When trigonal strontium oxide Sr₅O₃ in P3̄ is calculated with DFT (r2SCAN), the volume is 26.4 Å³/atom.